Formula, Symmetry, Theory, Calculated min. direct gap [eV]
La2Th4O11, Cm, HSE06 hybrid DFT, 5.17